First-principles data

At the GW (G₀W₀@PBEsol) level, MgCd3Te2S2 (Fmm2) shows a calculated electronic band gap of 1.65 eV.
According to BLYP, Sc2NiZn (Fm-3m) has an atomic volume of 17.9 A^3/atom.
At the vdW-DF-C09 level, CaLa2Al2 (Cmmm) shows an atomic volume of 30.5 A^3/atom.
According to PBEsol, Mg6ZrO8 (Fm-3m) has a conduction-band effective mass of 0.36 m0.
According to r2SCAN, MgTiIrGa (F-43m) has an atomic volume of 14.9 A^3/atom.
At the PBEsol level, Zr4Sn2CN (P-3m1) shows an E_f of -1.09 eV/atom.
At the WC level, cadmium hafnate (CdHfO3) (R-3) shows a calculated electronic band gap of 2.89 eV.
At the PBEsol level, MgAlGaSnAs4 (I-4) shows a polycrystalline longitudinal elastic wave velocity vl of 4.694 km s⁻¹, a polycrystalline transverse sound velocity of 2.544 km s⁻¹ and a Debye temperature ΘD from the average sound velocity of 289.0 K.